{"compound": "Lu₂Pt₂O₇", "space_group": "Fd-3m", "method": "HSE", "calculated band gap [eV]": 3.36}
{"compound": "Ag2HgSnTeSe3", "space_group": "Cm", "system": "start: HSE06", "method": "GW (G0W0@HSE06)", "calculated band gap [eV]": 0.32}